Calculated properties

Al7Ta6, (10-11)-oriented slab, thickness ≈ 13 Å, Si substituted for the outermost Al / HISS / computed band gap Eg: 0.00 eV